CoNiCuAl (No. 216) | r2SCAN | C_abs/V of a small sphere in water (400–700 nm): 24 μm²/μm³ | C_abs/V of a small sphere in water (700–1350 nm): 4.4 μm²/μm³
Mo2Pd6Ag (P-6m2) | r2SCAN | C_abs/V of a small sphere in water (400–700 nm): 13 μm²/μm³ | C_abs/V of a small sphere in water (700–1350 nm): 3.9 μm²/μm³
MoCrIr2 (No. 123) | r2SCAN | C_abs/V of a small sphere in water (400–700 nm): 8.0 μm²/μm³ | C_abs/V of a small sphere in water (700–1350 nm): 3.4 μm²/μm³
Mg2Rh9Ir (No. 123) | r2SCAN | C_abs/V of a small sphere in water (400–700 nm): 8.8 μm²/μm³ | C_abs/V of a small sphere in water (700–1350 nm): 1.9 μm²/μm³
NaCaPt2P2 (No. 26) | r2SCAN | C_abs/V of a small sphere in water (400–700 nm): 9.2 μm²/μm³ | C_abs/V of a small sphere in water (700–1350 nm): 3.2 μm²/μm³
Hf2SnC MAX phase (P63/mmc) | r2SCAN | C_abs/V of a small sphere in water (400–700 nm): 13 μm²/μm³ | C_abs/V of a small sphere in water (700–1350 nm): 6.9 μm²/μm³
Ni2Al (No. 62) | r2SCAN | C_abs/V of a small sphere in water (400–700 nm): 25 μm²/μm³ | C_abs/V of a small sphere in water (700–1350 nm): 6.1 μm²/μm³
Y8Pt3PTe4 (No. 166) | r2SCAN+rVV10 | C_abs/V of a small sphere in water (400–700 nm): 9.0 μm²/μm³ | C_abs/V of a small sphere in water (700–1350 nm): 16 μm²/μm³
Ti4RhGa3 (No. 123) | r2SCAN | C_abs/V of a small sphere in water (400–700 nm): 15 μm²/μm³ | C_abs/V of a small sphere in water (700–1350 nm): 4.5 μm²/μm³
Bi2AuO5 (No. 130) | r2SCAN | C_abs/V of a small sphere in water (400–700 nm): 6.8 μm²/μm³ | C_abs/V of a small sphere in water (700–1350 nm): 7.8 μm²/μm³
HfRhCuIn (No. 216) | r2SCAN | C_abs/V of a small sphere in water (400–700 nm): 14 μm²/μm³ | C_abs/V of a small sphere in water (700–1350 nm): 5.9 μm²/μm³
Hf2Ru5InB2 (No. 127) | r2SCAN | C_abs/V of a small sphere in water (400–700 nm): 8.9 μm²/μm³ | C_abs/V of a small sphere in water (700–1350 nm): 6.2 μm²/μm³